Computed values

A sheet of GeS was studied in DFT-LDA, where its VBM depth below vacuum equals 4.69 eV.

A sheet of gallium(II) selenide (uniaxial strain of +0.8% parallel to the shortest primitive vector) was studied in HSEsol, where its VBM depth below vacuum equals 6.43 eV.